Calculated properties

F6 Sn2 Sr1 (space group No. 15), Sn-119 Moessbauer spectrometry; DFT-r2SCAN; chemical isomer shift of tin relative to SnO2 or CaSnO3 3.24 mm/s; nuclear quadrupole splitting of Sn 2.06 mm/s; V_zz(Sn) -24.8 ×10²¹ V/m²; electric field gradient asymmetry η at the tin nucleus 0.11